Formula & Symmetry & System & Functional & Remark & Result \\
\hline
tetragonal HfNb3S8 & I-42m, #121 & - & PET-OMat-S (machine-learned potential) & - & lowest zone-centre optic mode frequency (negative when imaginary) -77.38 cm-1 \\
tetragonal ZrNbN2 & P4/mmm, #123 & under biaxial strain of -4.5% in the (001) plane, other dimensions fixed & PBEsol & - & calculated electronic band gap 0.00 eV \\
tetragonal MgPd2Sn2 & P4/nmm, #129 & - & PBEsol & - & heat of formation -0.35 eV atom⁻¹ \\
As2Te2Se & - & sheet & PBEsol & - & nearest-neighbor distance averaged over all atoms 2.619 Å; vertical distance between the top and bottom atoms 6.078 Å; unit-cell parameter a 3.904 Å; lattice parameter b 9.443 Å; mean distance between the As site and its first-shell neighbors 2.792 Å \\
cubic In4AsN3 & P-43m, #215 & - & r2SCAN & - & calculated electronic band gap 0.00 eV \\
Cu2GaAlTe4 & I-4 & - & WC & doubtful: it includes the strain energy of another functional's geometry & heat of formation -0.28 eV atom⁻¹ \\
trigonal HfSSe & P3m1, #156 & -3.6% (0001) biaxial strain & rev-vdW-DF2 & without LO-TO splitting & highest Γ-point phonon frequency 318 cm-1 \\
HfTe2 & - & sheet, on the lattice of VTe2 & PBE & doubtful & near-Fermi-level density of states (DOS, window half-width ≈ 0.2 eV) 0.592 states/eV per atom \\
monoclinic Ag5CuSn2 & Pm, #6 & - & MACE-MPA-0 (machine-learned potential) & - & V/N 18.6 A^3/atom \\
tetragonal YSc2BN4 & I4/mmm, #139 & - & r2SCAN+SOC & doubtful: the gap is so narrow that the bands may be crossed or inverted & calculated minimum direct energy gap 0.071 eV \\
trigonal Sn5Si7 & P3m1, #156 & - & PW91 & doubtful: it includes the strain energy of another functional's geometry & heat of formation 0.18 eV atom⁻¹ \\
hexagonal YMn3Nb3Ge6 & P6mm, #183 & -0.8% (0001) biaxial strain & optB86b-vdW & - & magnetic moment per atom 0.44 Bohr magnetons per atom \\
MgCd2ZnSe4 & P3m1 & - & MACE-MPA-0+D3(BJ) (machine-learned potential) & - & heat of formation -0.76 eV atom⁻¹ \\
orthorhombic CuTaO3 & Cmcm, #63 & - & PBE+U & doubtful & hole effective mass (harmonic mean over directions) 1.494 m_e \\
Ge2Y2Te5 & P-3m1 & - & rVV10 & - & hole effective mass (harmonic mean over directions) 1.236 m_e \\
Pb3ZrTi2O9 & Pmm2 & +1.5% uniaxial strain along [100], other dimensions held & PBEsol & - & hole effective mass (harmonic mean over directions) 0.513 m_e; ΔE vs. the undeformed cell 1.737 meV atom⁻¹; uniaxial stress (+ tensile, − compressive) 3.193 GPa \\
Ga6PN5 & P31m & +1.5% biaxial strain in the (0001) plane & MACE-MPA-0 (machine-learned potential) & - & ΔE vs. the undeformed cell 4.461 meV atom⁻¹; mean in-plane stress (negative in compression) 3.526 GPa \\
tetragonal ordered Hf0.25Zr0.25Ti0.5O2 & I-4, #82 & +0.5% (001) biaxial strain & MACE-MPA-0 (machine-learned potential) & - & ΔE vs. the undeformed cell 0.737 meV atom⁻¹; mean in-plane stress (negative in compression) 2.107 GPa \\
monoclinic CSi2 & C2/m, #12 & under biaxial strain of -2.4% in the (100) plane, other dimensions fixed & PBE & - & electronic DOS g(EF) 0.216 states/eV per atom; mean in-plane stress (negative in compression) -8.196 GPa \\
hexagonal Ta2NbWC4 & P-6m2, #187 & -2% (0001) biaxial strain & r2SCAN & - & calculated electronic band gap 0.00 eV \\
rhombohedral Cu5MnF8 & R-3m, #166 & - & PBE+U & - & heat of formation -1.64 eV atom⁻¹ \\
Li4MnCo3O8 & R-3m & - & PBE & doubtful: the average over energy may be far from the value at the Fermi level itself, and can even change the other way & spin polarization near EF -74.16 % \\
GaSc4N5 & I4/m & - & PBEsol & doubtful & effective mass of electrons 0.34 m_e \\
layered perovskite Sr2MoO4 & - & at the lattice parameters of Sr2SnO4 & SCAN & - & near-Fermi-level density of states (DOS, window half-width ≈ 0.2 eV) 0.273 states/eV per atom; spin polarization near EF 82.60 %; maximum site-projected spin moment 1.497 Bohr magnetons \\